First-principles data

* Y<sub>2</sub>SnS (R-3m, rhombohedral): LDA formation energy -1.52 eV per atom
* LaY<sub>2</sub>NC<sub>2</sub> (P-3m1, trigonal): HSE06 density of states within about 0.2 eV of the Fermi energy 0.803 states/eV per atom
* Cs<sub>2</sub>HgSiSe<sub>4</sub> (I-42m, tetragonal): HISS bulk modulus B 21 GPa
* TaTiRh<sub>4</sub>Al<sub>6</sub> (I4/mmm, tetragonal): SCAN (remark: doubtful: it includes the strain energy of another functional's geometry) formation energy -1.01 eV per atom